When the reaction O-H* + MgCp2 → O-Mg(C5H5)* + CpH (first ligand exchange) on hydroxylated α-Al₂O₃(0001) surface (15.3 bridging OH nm⁻²) (surface cell area 1.37 nm²) is calculated with r2SCAN+rVV10 (remark: this method missed its lab check on barriers; a higher saddle may lie on the way), the ΔE‡ (from the adsorbed state) is 0.79 eV, the transition-state energy relative to the separated reactants is -0.33 eV, the reverse barrier from an intermediate is 0.93 eV and the overall activation energy, largest rise from any state to a later one, with desorption included is 0.98 eV.